DFT results

HISS gives P_Si near the SiO2/Si(001) interface (2.7 Å into the Si from interface 1) (remark: one site in one model; shallow levels aren't counted; includes a wider rearrangement of the stack) a charge state of lowest formation energy with E_F at the silicon valence band edge of 1 e and a q(E_F = E_C), Si of 0.00 e.